Simulation summary

Task: estimate the result of a collision-limit estimate on PBE0-D3(BJ) for the gas-phase reaction Rh(iPr-amd)3 → Rh(iPr-amd)2 + iPr-amd (iPr-amd: N,N'-diisopropylacetamidinato) (remark: not checked against measurements).
Answer: log10 of an upper bound on the high-pressure rate constant in s⁻¹ at 300 °C 0.4 and log10 of an upper bound on the high-pressure rate constant in s⁻¹ at 400 °C 3.9

Q: What does a collision-limit estimate on ωB97M-V//PBE0-D3(BJ) give for the gas-phase reaction LaCp2(SMe) → LaCp2 + SMe (remark: not checked against measurements)?
A: The log10 of an upper bound on the high-pressure rate constant in s⁻¹ at 200 °C is -22.3, the log10 of an upper bound on the high-pressure rate constant in s⁻¹ at 300 °C is -15.1 and the log10 of an upper bound on the high-pressure rate constant in s⁻¹ at 400 °C is -10.0.